Computed values

Formula	Space group	System	Theory	Result
Sn5S2Se3	C2/m	-	r2SCAN	mean distance from the Sn site to its 6 nearest neighbours 2.968 Å
thallium cobalt gallium fluoride (Tl2CoGaF7)	Imma, No. 74	-	PBE+U	largest spin moment on one atom 2.810 μB
L11 NiCu	R-3m	at 4.5 GPa	PBE	volume 11.1 Å³/atom
zirconium platinum silicide (ZrPtSi2)	Pmc21, No. 26	-	PBE	volume 16.7 Å³/atom
barium strontium hafnium oxide (BaSrHf2O6)	Fm-3m, No. 225	-1.2% biaxial strain in the (001) plane	r2SCAN	calculated smallest direct gap 4.235 eV
lanthanum lutetium aluminum oxide (LaLuAl2O6)	P-3m1, No. 164	-	PBE	hole mass (harmonic mean over directions) 1.753 m_e
WReS2Te2	Pm	-	PBE+D3(BJ)	mean distance from the Re site to its 3 nearest neighbours 2.372 Å
magnesium cobalt oxide (MgCoO2)	Pmn21, No. 31	-	PBE+U	largest spin moment on one atom 2.663 μB